Calculations on the (1 0 0) Ca₂HfO₄ surface in Pbam, No. 55 (8.5 Å film) with GW (G0W0@r2SCAN) yield a calculated band gap E_g of 3.98 eV. Calculations on a selenium atom occupying a tellurium lattice site (4-fold site) in MoSn₃S₄Te₄ in Cm, No. 8 (1 in 8) with HSE06 hybrid DFT yield a substitutional energy of -0.42 eV. Calculations on HfLiAu₃Hg in Cm, No. 8 with MACE-MPA-0 (machine-learned potential) yield a Debye temperature (elastic) of 158.8 K. Calculations on Ba₆Ga₅N in R3̄c, No. 167 with r2SCAN meta-GGA yield a density of states within about 0.4 eV of the Fermi energy of 0.453 states/eV per atom. Calculations on the (110) surface of IrGe2 in Fm-3m (16.7 Å film) with HSE06 hybrid DFT yield a density of states within about 0.2 eV of the Fermi energy of 0.321 states/eV per atom. With DD-r2SCANH, we obtain for Mg2CuAs2O8 in P-1 a calculated largest gap near E_F of 6.103 eV, a calculated E_LUMO − E_HOMO of 6.103 eV and a largest on-site spin moment of 0.792 μB. Calculations on the (010) surface of La2PtSi2 in C2/m (6.4 Å film) with HSE03 (remark: doubtful: it includes the strain energy of another functional's geometry) yield a specific surface energy of 1.36 J/m2. With HSE06 hybrid DFT, we obtain for the (100) surface of GdOs2Si2 in I4/mmm (8.3 Å film) a calculated band gap E_g of 0.00 eV. Calculations on Mo substituting for Mg in antifluorite Mg2Ge in Fm-3m (1 in 32) with r2SCAN meta-GGA yield a total spin moment m_s of the cell of 4 μB and a largest on-site spin moment of 2.560 μB. Calculations on the (1 0 0) Ca₂Pt₂Sn surface in Immm, No. 71 (6.7 Å film) with r2SCAN meta-GGA (remark: doubtful) yield a density of states within about 0.2 eV of the Fermi energy of 0.553 states/eV per atom. With r2SCAN+SOC, we obtain for the (1 1 0) HfFeIrGa surface in F4̄3m, No. 216 (4.3 Å film) a total magnetic moment per atom of 0.43 μB per atom. Calculations on La8Sb2Se5S in Fmmm (close pair) with optPBE-vdW (remark: doubtful: it includes the strain energy of another functional's geometry) yield a pair binding energy (negative = bound) of -0.018 eV. With HSE06 hybrid DFT, we obtain for the (112̄0) LaLuO₃ surface in P6₃/mmc, No. 194 (7.6 Å film) a specific surface energy of 1.08 J/m2. Calculations on RbCO in Fmmm, No. 69 with HSE06 hybrid DFT yield a calculated band gap E_g of 3.39 eV. Calculations on the (1 1 0) RbK₂P surface in Fm3̄m, No. 225 (16.8 Å film) with HISS (remark: doubtful: it includes the strain energy of another functional's geometry) yield a specific surface energy of 0.29 J/m2. With GGA-PBEsol, we obtain for the neutral gold vacancy in Ca₂PdAu in P4/mmm, No. 123 (32-atom cell, from the pure elements) a formation energy E_f of 1.26 eV. Calculations on a tungsten atom occupying a copper lattice site in CuO in P4₂/mmc, No. 131 (1 in 16) with GGA-PBEsol yield a density of states within about 0.4 eV of the Fermi energy of 0.636 states/eV per atom. With r2SCAN meta-GGA, we obtain for the (0 1 0) Al₂Ge₂O₇ surface in P2₁/c, No. 14 (4.8 Å film) a calculated band gap E_g of 3.71 eV. With HSE06 hybrid DFT, we obtain for a sodium atom occupying a germanium lattice site in CuAl2-type FeGe₂ (1 in 16) (remark: doubtful: it includes the strain energy of another functional's geometry) a substitutional energy of 0.80 eV. With rSCAN, we obtain for a two-dimensional crystal of ordered WS₁.₅Se₀.₅ in P2₁/m, No. 11 (2 layers) a CBM depth below vacuum of 3.74 eV. Calculations on a neutral rhodium-on-germanium antisite in CaPdRhGe₂ in I4̄m2, No. 119 (25-atom cell, from the pure elements) with HSE06 hybrid DFT (remark: doubtful: it includes the strain energy of another functional's geometry) yield a formation energy E_f of 1.03 eV. Calculations on the neutral calcium vacancy in Ca₂TiO₄ in Fddd, No. 70 (28-atom cell, from the pure elements) with HSE06 hybrid DFT (remark: doubtful: it includes the strain energy of another functional's geometry) yield a formation energy E_f of 10.56 eV. Calculations on an iodine atom occupying a sulfur lattice site in LaCu₂Bi₂S₂O₄ in C2/m, No. 12 (1 in 8) with HSE06+D3(BJ) yield a substitutional energy of -0.85 eV. Calculations on the neutral germanium vacancy (site 3 of 3) in ordered Si₀.₅Ge₀.₃Sn₀.₂ in Imm2, No. 44 (30-atom cell, from the pure elements) with r2SCAN meta-GGA yield a formation energy E_f of 3.48 eV.